Calculated properties

## Nb₂W₃C₂N₃ [P-6m2]
DFT-r2SCAN results
formation energy per atom: -0.6 eV per atom

## TaSbO₅ [P4/n]
DFT-HSE06 results
formation energy per atom: -2.0 eV per atom

## Cs₄H₄Se₃S [Cm]
r2SCAN+D3(BJ)-ATM results
remark: doubtful: it includes the strain energy of another functional's geometry
formation energy per atom: -0.9 eV per atom

## TiCu₂Ga [P4/mmm]
DFT-r2SCAN results
formation energy per atom: -0.2 eV per atom